First-principles data

r2SCAN meta-GGA gives monoclinic LaCu2As2O4Te2 (C2/m, monoclinic) a states at the Fermi level of 0.18 per eV per atom.

r2SCAN meta-GGA gives hexagonal MgZn3 (P6_3/mmc, hexagonal) a states at the Fermi level of 0.25 per eV per atom.

r2SCAN meta-GGA gives rhombohedral Sc4PtCu3 (R-3m, rhombohedral) a states at the Fermi level of 0.62 per eV per atom.

r2SCAN+rVV10 predicts that monoclinic CuTeSe4 (P2/c, monoclinic) has a states at the Fermi level of 0.45 per eV per atom.

r2SCAN meta-GGA predicts that monoclinic ZrNbNiP (P2_1/m, monoclinic) has a states at the Fermi level of 0.68 per eV per atom.

r2SCAN meta-GGA gives orthorhombic Ir3Zn2Si (Cmmm, orthorhombic) a states at the Fermi level of 0.17 per eV per atom.

r2SCAN meta-GGA predicts that hexagonal TiAl3 (titanium trialuminide) (P6_3/mmc, hexagonal) has a states at the Fermi level of 0.54 per eV per atom.

r2SCAN meta-GGA gives orthorhombic Sr2NiAu (Amm2, orthorhombic) a states at the Fermi level of 0.47 per eV per atom.

r2SCAN meta-GGA gives BaIr2In3 (Cmcm) a states at the Fermi level of 0.45 per eV per atom.

r2SCAN meta-GGA gives CaYAgIn (F-43m) a states at the Fermi level of 0.57 per eV per atom.

r2SCAN+rVV10 gives cubic BaRh4Bi12 (Im-3, cubic) a states at the Fermi level of 0.57 per eV per atom.

r2SCAN meta-GGA predicts that orthorhombic Ca3Au2Zn3 (Cmcm, orthorhombic) has a states at the Fermi level of 0.56 per eV per atom.